Computed values

A C atom (bonded to 2 H and 2 C; 4.2 Å above the adsorbate-free surface's top heavy atom) of intact adsorbed HexSH on pristine Mo(110) (coverage 0.89 per nm²) was studied in r2SCAN on r2SCAN+rVV10 geometries (remark: at best metastable, as a reacted form is lower), where its net Bader charge of the carbon atom in the ground state equals 0.07 e.

Within ωB97M-V/SMD//B3LYP-D4 with no outer waters, the aqueous conversion of [Ta(CHO2)(OH)4(H2O)] (distorted octahedral, singlet, ligand bound by 1 carboxyl O) to [Ta(CHO2)(OH)4] (octahedral, singlet, ligand bound by 2 carboxyl O) (balanced by liquid water; ligand, in any protonation state: formate) (remark: not checked against measurements) is found to have a standard free energy change ΔG° at 25 °C of 12.5 kJ mol⁻¹.

Within PBE0-D3(BJ), the gas-phase reaction AlF3(NCMe) → AlF3 + MeCN (NCMe: acetonitrile) (remark: this method missed its lab check) is found to have a bond dissociation enthalpy (BDE) at 298 K of 132.0 kJ mol⁻¹ and a ΔS(298 K, 1 bar) for the reaction of 136 J/(mol K).

the gas-phase dissociation RhCp(C4H6) → RhCp + 1,3-C4H6 (ligand: butadiene) was studied in B2GP-PLYP-D3(BJ)//ωB97X-D3(BJ) (remark: not checked against measurements), where its D_0 equals 3.76 eV.

Within dielectric-dependent range-separated hybrid r2SCAN, free-standing monolayer 2H-WS2 is found to have a theoretical VBM–CBM gap of 2.93 eV.

dissociative electron ionisation of an isolated SiHFBr molecule giving neutral SiHF, Br⁺ and 2 outgoing electrons was studied in CCSD(T)//ωB97X-D3(BJ) (remark: not checked against measurements), where its 0 K thermochemical limit for the reaction equals 14.27 eV.

C at a subsurface interstitial site of the Al/Rh-terminated RhAl(110) surface (1.3 C atoms/nm², most stable site up to 2.15 Å deep) was studied in rev-vdW-DF2, where its C vibrational frequency (lowest of three modes, frozen lattice) equals 430 1/cm, its middle of three vibrational eigenfrequencies with only the C atom free to move equals 491 1/cm and its wavenumber ν̃ of the highest of three localised carbon vibrations in a static lattice equals 612 1/cm.

Within scalar-relativistic r2SCAN, a two-atom system of uncharged O and Hg in free space (lowest electronic state found, positive if the Hg end is positive) is found to have a net electric dipole at a pair distance of 0.2 Å of 0.13 D, a net electric dipole at a pair distance of 0.25 Å of 1.39 D, a net electric dipole at a pair distance of 0.3 Å of 1.12 D, a net electric dipole at a pair distance of 0.35 Å of 0.39 D, a net electric dipole at a pair distance of 0.4 Å of -0.61 D and a net electric dipole at a pair distance of 0.45 Å of -1.74 D.

A surface Si atom (bonded to 4 Ni and Si, and to C of the adsorbate; 0.2 Å above the adsorbate-free surface's top heavy atom; one of 2 alike) beside reacted InMe3 (split into CH3In (on Ni and Si) and 2 × CH3 (on Si)) on bare NiSi(010), in the setting Pnma, whose b is the shortest axis (coverage 0.89 per nm²) was studied in r2SCAN ΔSCF on r2SCAN+rVV10 geometries (remark: its lab check passed, but had no case like this; the thin slab distorts; the surface is metastable, as it has a lower form; other products may be lower), where its Fermi-referenced Si 2p3/2 XPS binding energy calibrated to a single measured peak equals 99.20 eV, its Si 2p3/2 CLS relative to the substrate component equals -0.36 eV, its Si 2p3/2 CLS in the initial-state approximation, relative to the substrate peak equals -0.46 eV and its final-state contribution to the Si 2p3/2 core-level shift relative to the substrate peak equals 0.10 eV.

the reaction CH3CHC* → CH2CHC* + H* on Si-terminated ZrSi2(021) (axes c < a < b) was studied in harmonic transition-state theory on optB88-vdW//rev-vdW-DF2 (remark: the same calculation in rev-vdW-DF2 missed its lab check on barriers), where its log10 of the rate constant of the forward reaction in s⁻¹ at 200 °C equals 2.1, its log10 of the rate constant of the forward reaction in s⁻¹ at 300 °C equals 3.9, its log10 of the rate constant of the forward reaction in s⁻¹ at 400 °C equals 5.1 and its 300 °C reverse rate constant per site at unit coverages, log10(k/s⁻¹) equals 1.0.

Within HSE06 on r2SCAN geometries, an O atom (of a hydroxyl; neighbours Ga at 1.85 Å (which has 4 O), Zn at 2.03 Å (4 O), Zn at 2.47 Å (3 O); H at 0.977 Å; 0.98 Å from the defect) at interstitial H (charge -1; as a hydroxyl; nearest metals Ga at 2.5 Å, Ga at 2.5 Å, Zn at 2.5 Å, Zn at 2.6 Å and Zn at 2.8 Å) in amorphous gallium zinc oxide with an atomic Ga:Zn ratio of 1:1 (remark: such values missed their lab check; a learned potential made the glass; metals trap two of the electrons, and in HSE06 such forms are almost never as stable as charge +1) is found to have an oxygen-17 quadrupolar coupling C_Q of -6.77 MHz and an asymmetry parameter of the nuclear quadrupole interaction of 0.84.

GaMe adsorbed on α-cristobalite SiO2(101) with 4.9 single silanols per nm² (coverage 0.61 per nm², intact) was studied in r2SCAN+rVV10 (remark: at best metastable, as a reacted form is lower in r2SCAN+rVV10), where its d_min(Ga_ads-O_surf) equals 2.48 angstrom, its largest change in Ga-C bond length on adsorption equals 0.009 angstrom and its largest change in C-H bond length on adsorption equals 0.002 angstrom.

the gas-phase reaction Sn(dmp)2 → Sn(dmp) + dmp (dmp: 3-dimethylaminopropyl) was studied in r2SCAN-D4//PBE0-D3(BJ) (remark: not checked against measurements), where its bond dissociation enthalpy (BDE) at 298 K equals 240.5 kJ mol⁻¹.

Within optB88-vdW//rev-vdW-DF2, TaNBr adsorbed on N-terminated ε-TaN(10-11) (remark: the same calculation in rev-vdW-DF2 missed its lab check) is found to have an E_f (vs. Ta(s), HBr(g), NH3(g), H2(g)) of -3.29 eV.

CCHCHCHCCHCHC adsorbed on Rh(111) with an O precoverage of 6.0 nm⁻² (1.01 nm² cell) was studied in optB88-vdW//rev-vdW-DF2 (remark: the same calculation in rev-vdW-DF2 missed its lab check on clean surfaces; the layer rearranges into a higher form than its reference, and a lower one may exist), where its E_f (vs. CH4(g), H2(g)) equals 9.62 eV and its change in E_ads with respect to the pristine surface (positive = less strongly bound) equals 1.95 eV.

a two-atom system of uncharged H and Re in free space (lowest electronic state found, head-on collision, by centre-of-mass energy) was studied in scalar-relativistic PBE0 (remark: not checked against measurements), where its distance of closest approach at 300 eV equals 0.3707 angstrom, its distance of closest approach at 1000 eV equals 0.2231 angstrom and its distance of closest approach at 3000 eV equals 0.1294 angstrom.

the gas-phase reaction HfCl3(acac) → HfCl2(acac) + Cl (acac: acetylacetonato) was studied in a collision-limit estimate on CCSD(T)//PBE0-D3(BJ) (remark: not checked against measurements), where its log₁₀ of the upper-bound high-pressure-limit rate coefficient in s⁻¹ at 200 °C equals -29.1, its log₁₀ of the upper-bound high-pressure-limit rate coefficient in s⁻¹ at 300 °C equals -21.2 and its log₁₀ of the upper-bound high-pressure-limit rate coefficient in s⁻¹ at 400 °C equals -15.6.

Within r2SCAN on r2SCAN+rVV10 geometries, a self-standing CeO2(110) film of 8 cationic layers derived from the bulk Fm-3m fluorite structure (with 2 × (O replaced by NH) on each face per 42 Å² cell) (remark: not checked against measurements; sensitive to the arrangement of H) is found to have a magnitude of the vacuum-level step across the film of 0.00 eV.

Within r²SCAN, cubic SiC (3C, F-43m) doped with 7.6×10²⁰ cm⁻³ Sb (1.56% of the Si sites) (periodic array of neutral dopants, at the undoped r2SCAN lattice, no spin-orbit coupling) (remark: not checked against measurements) is found to have a shift of the valence band maximum on doping, referenced to the host atomic cores of -0.031 eV, a band-unfolding weight of the VBM state of 99 %, a Sb-projected weight of the valence-band edge of 0.5 %, a conduction-band shift ΔE_c relative to the undoped crystal, aligned at the host cores of -0.046 eV, a Bloch spectral weight of the CB edge of 99 % and a Sb share of the CB edge of 4.6 %.

A vacancy on the Ga sublattice paired with a F atom occupying an O lattice site (VGa–FO) in monoclinic gallium oxide (in its lowest form at each charge) was studied in HSE06 (remark: not checked against measurements), where its (-1/-2) charge transition level above the VBM equals 2.05 eV, its dε(-1/-2)/dP, referenced to the VBM equals 17 meV/GPa and its pressure coefficient of the (-1/-2) transition level relative to the conduction band, as depth below the CBM equals 29 meV/GPa.

Within B2GP-PLYP-D3(BJ)//ωB97X-D3(BJ), the reaction HfClBr2(g) + e⁻ → HfClBr⁻(g) + Br(g) (remark: not checked against measurements) is found to have a 0 K thermochemical limit for the reaction of 3.17 eV.

Within RPBE, a S atom occupying a Co lattice site (SCo) in B20 cobalt monosilicide (remark: not checked against measurements) is found to have a minimum principal component of the elastic dipole tensor (positive = expansive) of 9.8 eV, a P_2, elastic dipole tensor eigenvalue with P_1 ≤ P_2 ≤ P_3 (positive for expansion) of 12.7 eV and a P_1 (elastic dipole principal values ordered P_1 ≥ P_2 ≥ P_3, positive for dilatation of the crystal) of 15.5 eV.

the gas-phase reaction InMe3(thf) → InMe3 + THF (thf: tetrahydrofuran) was studied in r2SCAN-D4//PBE0-D3(BJ) (remark: this method missed its lab check), where its bond dissociation enthalpy (BDE) at 298 K equals 55.7 kJ mol⁻¹.

Within ωB97M-V//ωB97X-D3(BJ), the gas-phase ion-pair formation e⁻ + Mo(NtBu)(NH2)2 → Mo(NH2)2⁻ + NtBu⁺ (rearranged) + e⁻ (remark: not checked against measurements; the double hybrid and the other functionals disagree; a ground state's spin is unsure) is found to have a 0 K thermochemical limit for the reaction of 9.91 eV.